Computed values

1. ZrSn2S6, atomically thin sheet: DFT-r2SCAN calculated largest energy gap near the Fermi level 1.346 eV, calculated electronic gap between occupied and empty levels 1.346 eV